Simulation summary

When a neutral Si-site vacancy (site 4 of 6) in Si$_{6}$C$_{5}$Ge in #1 (36-atom supercell) is calculated with GGA-PBEsol, the density of states within about 0.4 eV of the Fermi level is 0.183 states/eV per atom.